First-principles data

- YZrZn₂ in Fm3̄m, no. 225: DFT-r2SCAN volume per atom 20.4 Å^3/atom
- Au₂AgZn₄ in R3̄m, no. 166: DFT-PBEsol volume per atom 16.3 Å^3/atom